Calculated properties

According to r2SCAN+rVV10, calcium chloride [Pbcn] has a thermal-conductivity-weighted median phonon mean free path at room temperature from r2SCAN BTE calculations of 5.5 nm, a κL (avg., isotopically pure, 300 K, r2SCAN-BTE) of 1.96 W/(m·K), a τ_4ph⁻¹/τ_tot⁻¹ for heat-carrying modes (r2SCAN-BTE, T = 300 K) of 18 % and a lattice thermal conductivity along the most conductive direction at room temperature (BTE, r2SCAN) of 2.12 W/(m·K).
According to r2SCAN meta-GGA, W3Mo4Mn [Im-3m] has a largest local moment of 3.25 Bohr magnetons, a magnetization of 0.23 T, an unsigned degree of spin polarisation at EF of 3 % and an energy by which FM order is favored over the best competing order of 141 meV per magnetic atom.
At the r2SCAN meta-GGA level, HfRe2 [Fd-3m] shows an α_sol (flat surface) of 38 %, a plasmonic figure of merit −ε′/ε″ at 450 nm of 0.19, an optical reflectance for 450 nm light of 61 % and a reflectivity difference ΔR between polarisations at λ = 450 nm of 0 points.
According to r2SCAN+rVV10, anti-K2NiF4-type Ca4As2O has a mean atomic volume of 22 Å³ per atom.